First-principles data

[ωB97X-D3(BJ)] gaseous V(iPr)Cl3⁺, triplet, rearranged, cation of: trichloro(isopropyl)vanadium: d_min(V–Cl) = 2.123 Å